Computed values

formula, case, functional, remark, threshold defect concentration (lowering the lattice thermal conductivity at 300 K by 10%) [cm⁻³], threshold defect concentration (lowering the lattice thermal conductivity at 300 K by 50%) [cm⁻³]
4H-SiC, "Au-for-Si substitution, 4H, Si(h) site, charge state -1, 2 unpaired electrons, free-carrier scattering neglected, directionally averaged", r2SCAN + T-matrix and Boltzmann transport, this method missed its lab check on dopants that give free carriers; the defect's scattering is probably a little low; leaves out scattering by the defect's spin or reorientation; the force constants are rough; sensitive to a small gap between the defect's levels, 6.6e+17, 1.5e+19